Computed values

RPBE ΔSCF on r²SCAN+rVV10 geometries run on clean cubic TaN(100) in a distorted geometry, surface Ta atom (bonded to 5 N, and to O of the adsorbate; 0.7 Å below the adsorbate-free surface's top heavy atom; one of 2 alike) beside intact adsorbed Mo(CO)6, coverage 0.65 per nm² (remark: its lab check passed, but had no case like this; the thin slab distorts; the surface is metastable, as it has a lower form; the slab is probably too thin, so it may be 0.4 eV off; its calibration, in a metal, may not carry over) finished: EB(Ta 4f7/2) (EF = 0, calibrated to one experimental line) = 23.95 eV